Computed values

## rutile hafnium oxide (space group P42/mnm, no. 136), +3% uniaxial strain along [110], other dimensions held
PBEsol results
mean nearest-neighbor separation: 2.093 angstrom
shortest Hf–neighbor distance in the first coordination shell: 2.083 angstrom
maximum distance from Hf to its first-shell neighbors: 2.146 angstrom

## BiSb3S6, isolated sheet, +1.6% biaxial strain in its plane
LDA results
mean nearest-neighbor separation: 2.627 angstrom
thickness between the outermost atoms: 6.381 angstrom
maximum distance from S to its first-shell neighbors: 3.027 angstrom

## RbLaHfZrO6 (space group Cm, no. 8), +3% shear strain between [010] and [001]
PBE results
mean nearest-neighbor separation: 2.199 angstrom
shortest Hf–neighbor distance in the first coordination shell: 2.060 angstrom
maximum distance from Hf to its first-shell neighbors: 2.135 angstrom

## Mg4H2O5 (space group P-3m1, no. 164), +1.5% uniaxial strain along [1-100], other dimensions held
PBE+D3(BJ) results
mean nearest-neighbor separation: 1.697 angstrom
shortest Mg–neighbor distance in the first coordination shell: 2.053 angstrom
maximum distance from Mg to its first-shell neighbors: 2.158 angstrom

## MoV3Se8 (space group C2/m, no. 12), -2.4% biaxial strain in the (001) plane, other dimensions held
PBEsol results
mean nearest-neighbor separation: 2.432 angstrom
shortest Se–neighbor distance in the first coordination shell: 2.420 angstrom
maximum distance from Se to its first-shell neighbors: 2.470 angstrom

## YAlN2 (space group P4/mmm, no. 123), on the lattice of ScAlN2
PBEsol results
mean nearest-neighbor separation: 2.147 angstrom
average distance from the Y site to its 6 nearest neighbors: 2.151 angstrom

## AuAlNCl (space group R3m, no. 160), on the lattice of AgAlNCl
PBE+D3(BJ) results
mean nearest-neighbor separation: 2.086 angstrom
average distance from the Au site to its 3 nearest neighbors: 2.200 angstrom

## ordered AlP0.25As0.75 (space group Cm, no. 8), -2.25% biaxial strain in the (001) plane, other dimensions held
PBEsol results
mean nearest-neighbor separation: 2.381 angstrom
shortest As–neighbor distance in the first coordination shell: 2.403 angstrom
maximum distance from As to its first-shell neighbors: 2.427 angstrom